First-principles data

Formula	Space group	System	Theory	Remark	Distance from the Sr atom to its nearest neighbour, Se (charge -3) [Å]	Displacement of the Sr atom from the lattice site (charge -3) [Å]
2H-tungsten(IV) selenide	P6$_{3}$/mmc	Sr replacing W (Sr$_\text{W}$)	HSE06	this charge state isn't settled	2.76	0.01